DFT results

1. wurtzite (B4) ZnO with a bare (10$\bar{1}$0) surface, surface Zn atom (bonded to 3 O, and to N of the adsorbate; 0.3 Å above the adsorbate-free surface's top heavy atom) beside the adsorbed product of the step SiH2(NEt2)2 → SiH2(NEt2)* + NEt2*, coverage 0.75 per nm²: PBEsol ΔSCF on r²SCAN+rVV10 geometries (remark: its lab check passed, but had no case like this; the product may have lower forms) ΔBE(Zn 2p3/2) vs. the substrate peak 0.85 eV